Simulation summary

formula & symmetry & theory & result \\
\hline
EuNi9Si2 & I4_1/amd & DFT-r2SCAN & 3p orbital population per Si atom (occupied states) 3.0; centre of gravity of the occupied Si 3p states with respect to the Fermi energy -4.76 eV \\
TiTaMnRu & F-43m & DFT-r2SCAN & shear modulus μ 118 GPa; Young's modulus 305 GPa; lateral contraction ratio ν 0.29; ρ_calc 11.1 g/cc; inverse volume compressibility 241 GPa; universal anisotropic index 0.45 \\
Sc6RhAl5 & Cmmm & DFT-r2SCAN & unscreened Drude plasma frequency ħω_p 2.23 eV; minimum unscreened plasma energy over polarizations 2.02 eV; first (lowest) plasmon energy 14.50 eV; plasmonic quality factor −ε_1/ε_2 at 633 nm 0.01; α_s (opaque sample) 43 %; light transmittance τ_v of a 10 nm layer 22 % \\
Fr3TlAs & Cmcm & r²SCAN+rVV10 & Tl–As nearest-neighbor distance 2.78 angstrom; Fr–As nearest-neighbor distance 3.68 angstrom \\